Computed values

r2SCAN+rVV10 run on VB3 [C2/m] finished: V/N = 7.7 Å³ per atom
r2SCAN-L run on ordered Hf0.25Zr0.75C [No. 65] finished: V/N = 12.9 Å³ per atom
GGA-PBEsol run on TaSi [No. 62] finished: V/N = 15.0 Å³ per atom
HSE run on Mg2Zn2S3Te [Amm2] finished: V/N = 23.6 Å³ per atom